First-principles data

Q: What does PBEsol give for a two-dimensional crystal of Zr2VWS8 (remark: not the ground state; doubtful)?
A: The total magnetic moment per atom is 0.12 μ_B/atom.

Task: estimate the PBEsol result for monoclinic NiPt (C2/m, #12).
Answer: total magnetic moment per atom 0.56 μ_B/atom
Experiment gives NiPt (disordered, Fm-3m) a saturation moment per atom of 0.25 μB (disordered, vibrating sample magnetometer).

Q: What does LDA give for a two-dimensional crystal of hexagonal VPBr (P63mc, #186) (4 layers)?
A: The total magnetic moment per atom is 0.04 μ_B/atom.

Q: What does PBEsol give for a (100)-oriented tetragonal LaFeSi surface (P4/nmm, #129) (6.1 Å film)?
A: The total magnetic moment per atom is 0.33 μ_B/atom.

Q: What does PBE give for rhombohedral Cd2AlCr3S8 (R-3m, #166)?
A: The total magnetic moment per atom is 0.64 μ_B/atom.

Task: estimate the PBE result for a (0001) film of Co (about 8 Å thick, with Cu for the outermost Co).
Answer: total magnetic moment per atom 0.79 μ_B/atom

Task: estimate the PBEsol result for rhombohedral CdMnSeTe (R3m, #160) (remark: not the ground state).
Answer: total magnetic moment per atom 1.25 μ_B/atom

Q: What does r2SCAN give for a (001)-oriented bcc elemental iron surface (12.7 Å film)?
A: The total magnetic moment per atom is 2.76 μ_B/atom.

Task: estimate the PBE result for VTaO4 (I-4m2).
Answer: total magnetic moment per atom 0.33 μ_B/atom

Task: estimate the r2SCAN+D3(BJ)-ATM result for a (001)-oriented surface of vanadium(IV) oxide(B) (C2/m, #12) (12.3 Å film).
Answer: total magnetic moment per atom 0.33 μ_B/atom

Task: estimate the r2SCAN+rVV10 result for a (100)-oriented tetragonal TiVO4 surface (P-421m, #113) (9.1 Å film).
Answer: total magnetic moment per atom 0.17 μ_B/atom

Q: What does PBEsol give for a (10-10)-oriented trigonal Mn3FeTe4 surface (P-3m1, #164) (10.6 Å film)?
A: The total magnetic moment per atom is 1.57 μ_B/atom.